DFT results

C16H20CaO12P2 (P-1, no. 2) was studied in r2SCAN+rVV10, where its mass-specific isochoric heat capacity at 298 K equals 1.02 J/g·K. Ba5SrS6 (C2/m) was studied in r2SCAN+rVV10, where its mass-specific isochoric heat capacity at 298 K equals 0.297 J/g·K. Within DFT-r2SCAN, CdZnGe2As4 (I-4, no. 82) is found to have a mass-specific isochoric heat capacity at 298 K of 0.301 J/g·K. Within r2SCAN+rVV10, K3SbS4 (Cmc21) is found to have a mass-specific isochoric heat capacity at 298 K of 0.507 J/g·K. Sr2CuCl6 (P2_1/c, no. 14) was studied in r2SCAN+rVV10, where its mass-specific isochoric heat capacity at 298 K equals 0.472 J/g·K. Within r2SCAN+rVV10, C18H20MnN4O8 (P-1) is found to have a mass-specific isochoric heat capacity at 298 K of 1.06 J/g·K. LaMg2H7 (P4_12_12, no. 92) was studied in DFT-r2SCAN, where its mass-specific isochoric heat capacity at 298 K equals 0.580 J/g·K. Within r2SCAN+U, SrVF6 (P-1) is found to have a mass-specific isochoric heat capacity at 298 K of 0.658 J/g·K. In2SiF6 (Fmmm, no. 69) was studied in r2SCAN+rVV10, where its mass-specific isochoric heat capacity at 298 K equals 0.486 J/g·K. melilite-type Sr2ZnSi2O7 was studied in DFT-r2SCAN, where its mass-specific isochoric heat capacity at 298 K equals 0.521 J/g·K. FrCmCl4 (P-1, no. 2) was studied in r2SCAN+rVV10, where its mass-specific isochoric heat capacity at 298 K equals 0.235 J/g·K. CsAs4F13 (I-4) was studied in DFT-r2SCAN, where its mass-specific isochoric heat capacity at 298 K equals 0.557 J/g·K.